Simulation summary

LC-ωPBE-D3(BJ)/SMD//B3LYP-D4 predicts that the aqueous cleavage of the Ge-Si bond of GeH2(OH)-SiH3 (a cluster model of SiGe) by F⁻ with NH4⁺ (3 further explicit waters, etchant at 1 mol/L, its parts already together, associative path) (remark: this method missed its lab check; ωB97M-V's barriers for Ge and SiGe are far above those from measured etch rates) has an effective activation Gibbs energy at 25 °C (maximum rise above the lowest preceding minimum, reactants included) of 152.4 kJ/mol and a log10 of the per-bond transition state theory rate in s⁻¹ at 25 °C with 1 M preformed etchant complex of -13.9.

LC-ωPBE-D3(BJ)/SMD//B3LYP-D4 gives the aqueous cleavage of the Si-O bond of Si(OSiH3)(OH)2-OSiH3 (a cluster model of SiO2) by water (no further explicit waters, etchant at 1 mol/L, associative path) (remark: this method missed its lab check) an effective activation Gibbs energy at 25 °C (maximum rise above the lowest preceding minimum, reactants included) of 143.8 kJ/mol and a log10 of the reaction rate per bond in 1/s from the Eyring equation for pure water at 25 °C of -12.4.

ωB97M-V/SMD//B3LYP-D4 gives aqueous HF-assisted peracetic acid oxidation of the Si-H bond of SiH(GeH3)2-H, a cluster model for SiGe (one-step oxidation by 1 molar preassociated etchant with 3 added explicit waters) (remark: this method missed its lab check) an effective activation Gibbs energy at 25 °C (maximum rise above the lowest preceding minimum, reactants included) of 142.2 kJ/mol and a log10 of the per-bond transition state theory rate in s⁻¹ at 25 °C with 1 M preformed etchant complex of -12.1.

PBE0-D3(BJ)/SMD//B3LYP-D4 predicts that HO2⁻ oxidation of the Si-Si bond in SiH3-SiH3, a cluster model of silicon, in water (reactants plus 6 explicit H2O, etchant conc. 1 M, multistep oxidative route) (remark: this method missed its lab check) has an effective activation Gibbs energy at 25 °C (maximum rise above the lowest preceding minimum, reactants included) of 57.4 kJ/mol and a lg(k/s⁻¹) per bond from Eyring theory at 25 °C and c(etchant) = 1 mol/L of 2.7.

ωB97M-V/SMD//B3LYP-D4 predicts that aqueous-phase silicon–nitrogen bond scission by two HF in silicon nitride modeled as the Si(NHSiH3)2F-NHSiH3 cluster (associative alternative to the most favorable pathway found, 1 M etchant as a preformed complex, 3 added explicit waters) (remark: this method missed its lab check; ωB97M-V's Si-N barriers are far below those from measured etch rates) has an effective activation Gibbs energy at 25 °C (maximum rise above the lowest preceding minimum, reactants included) of 69.4 kJ/mol.

ωB97M-V/SMD//B3LYP-D4 gives the aqueous In(OH)2(H2O)-OIn(OH)2(H2O) + NH3 reaction (In–O cleavage, In2O3 cluster model) (explicit solvation by 3 extra H2O, etchant conc. 1 M, alternate mechanism to the lowest found, via initial addition of the new ligand to the metal) (remark: this method missed its lab check; the metal has fewer neighbors than in many solids, so may react far more easily than its film; the metal may hold too few waters; ωB97M-V's barriers on metals are below measured ones; forms with a further bridge, which can be much lower, were left out) an effective activation Gibbs energy at 25 °C (maximum rise above the lowest preceding minimum, reactants included) of 49.8 kJ/mol.

LC-ωPBE-D3(BJ)/SMD//B3LYP-D4 predicts that the aqueous GaF2(H2O)-NHGa(OH)2(H2O) + H3PO4 reaction (Ga–N cleavage, GaN cluster model) (3 additional explicit waters, etchant concentration 1 mol/L, via initial coordination of the entering group to the metal) (remark: this method missed its lab check; the metal has fewer neighbors than in many solids, so may react far more easily than its film; the metal may hold too few waters; ωB97M-V's barriers on metals are below measured ones; forms with a further bridge, which can be much lower, were left out) has an effective activation Gibbs energy at 25 °C (maximum rise above the lowest preceding minimum, reactants included) of 69.4 kJ/mol and a lg(k/s⁻¹) per bond from Eyring theory at 25 °C and c(etchant) = 1 mol/L of 0.6.

r2SCAN-D4/SMD//B3LYP-D4 gives the aqueous oxidation of the Si-Si bond of Si(OH)3-SiH2PH2 (a cluster model of phosphorus-doped silicon) by peracetic acid (reactants plus 3 explicit H2O, etchant conc. 1 M, multistep oxidative route) (remark: this method missed its lab check) an effective activation Gibbs energy at 25 °C (maximum rise above the lowest preceding minimum, reactants included) of 67.8 kJ/mol and a lg(k/s⁻¹) per bond from Eyring theory at 25 °C and c(etchant) = 1 mol/L of 0.9.

ωB97M-V/SMD//B3LYP-D4 predicts that the aqueous Ti(OH)3-OTi(OH)3 + H3PO4 reaction (Ti–O cleavage, TiO2 cluster model) (2 additional explicit waters, etchant concentration 1 mol/L, via initial coordination of the entering group to the metal) (remark: this method missed its lab check; B3LYP-D4 and ωB97M-V disagree, so the saddle may be misplaced; the metal has fewer neighbors than in many solids, so may react far more easily than its film; the metal may hold too few waters; ωB97M-V's barriers on metals are below measured ones; forms with a further bridge, which can be much lower, were left out) has a Gibbs free energy of activation ΔG‡ at 25 °C for the greatest climb from the reactants or any previously reached minimum (whether or not on the path) of 55.6 kJ/mol and a lg(k/s⁻¹) per bond from Eyring theory at 25 °C and c(etchant) = 1 mol/L of 3.1.

r2SCAN-D4/SMD//B3LYP-D4 predicts that the aqueous cleavage of the Si-O bond of Si(OH)F2-OH by water (3 further explicit waters, in pure water, associative path) (remark: this method missed its lab check) has an effective activation Gibbs energy at 25 °C (maximum rise above the lowest preceding minimum, reactants included) of 25.7 kJ/mol and a log10 of the reaction rate per bond in 1/s from the Eyring equation for pure water at 25 °C of 8.3.

ωB97M-V/C-PCM//B3LYP-D4 gives the aqueous cleavage of the Ge-O bond of Ge(GeH3)3-OGeH3 (a cluster model of germanium's native oxide) by acid hydrolysis with H3O⁺ (plus 3 explicit H2O, etchant conc. 1 M, proceeding associatively) (remark: this method missed its lab check; rough, as its top isn't a saddle) an effective activation Gibbs energy at 25 °C (maximum rise above the lowest preceding minimum, reactants included) of 50.2 kJ/mol and a lg(k/s⁻¹) per bond from Eyring theory at 25 °C and c(etchant) = 1 mol/L of 4.0.

PBE0-D3(BJ)/SMD//B3LYP-D4 predicts that the aqueous cleavage of the Sn-O bond of Sn(OH)3-OSi(OH)3 (a cluster model of a silicate of Sn) by HF with H3O⁺ (3 further explicit waters, etchant at 1 mol/L, its parts already together, a path on which the metal first binds the new group) (remark: this method missed its lab check; the metal has fewer neighbors than in many solids, so may react far more easily than its film; the metal may hold too few waters; ωB97M-V's barriers on metals are below measured ones; forms with a further bridge, which can be much lower, were left out) has an effective activation Gibbs energy at 25 °C (maximum rise above the lowest preceding minimum, reactants included) of 69.1 kJ/mol and a log10 of the per-bond transition state theory rate in s⁻¹ at 25 °C with 1 M preformed etchant complex of 0.7.

LC-ωPBE-D3(BJ)/SMD//B3LYP-D4 predicts that the breaking of the silicon-silicon bond in SiH2(SiH3)-SiH3 (a molecular model of silicon) by the OH⁻ ion in water (plus 6 explicit H2O, etchant conc. 1 M, proceeding associatively) (remark: this method missed its lab check) has an effective activation Gibbs energy at 25 °C (maximum rise above the lowest preceding minimum, reactants included) of 73.2 kJ/mol and a lg(k/s⁻¹) per bond from Eyring theory at 25 °C and c(etchant) = 1 mol/L of 0.0.

ωB97M-V/C-PCM//B3LYP-D4 gives the H3PO4-aided attack of water that breaks the Ge–Ge bond of the Ge cluster model Ge(GeH3)2(OH)-GeH3 in the aqueous phase (3 more waters included explicitly, 1 mol dm⁻³ etchant, proceeds directly with no adduct) (remark: this method missed its lab check; ωB97M-V's barriers for Ge and SiGe are far above those from measured etch rates) an effective activation Gibbs energy at 25 °C (maximum rise above the lowest preceding minimum, reactants included) of 163.1 kJ/mol and a lg(k/s⁻¹) per bond from Eyring theory at 25 °C and c(etchant) = 1 mol/L of -15.8.

PBE0-D3(BJ)/SMD//B3LYP-D4 gives the reaction of Si(NHSiH3)(NH2)2-NH2 (cluster model of silicon nitride) with HO2⁻ in water that cleaves the Si-N bond of the cluster while leaving the O-O bond of HO2⁻ intact (plus 3 explicit H2O, etchant conc. 1 M, proceeding associatively) (remark: this method missed its lab check; ωB97M-V's Si-N barriers are far below those from measured etch rates) an effective activation Gibbs energy at 25 °C (maximum rise above the lowest preceding minimum, reactants included) of 40.6 kJ/mol and a lg(k/s⁻¹) per bond from Eyring theory at 25 °C and c(etchant) = 1 mol/L of 5.7.

r2SCAN-D4/SMD//B3LYP-D4 predicts that the aqueous cleavage of the Si-B bond of Si(OH)3-BH3⁻ (a cluster model of boron-doped silicon) by F⁻ (3 additional explicit water molecules, 1 M etchant, direct pathway without an adduct, not the lowest path found) (remark: this method missed its lab check; continuum solvation is poor at so high a charge) has an effective activation Gibbs energy at 25 °C (maximum rise above the lowest preceding minimum, reactants included) of 126.4 kJ/mol.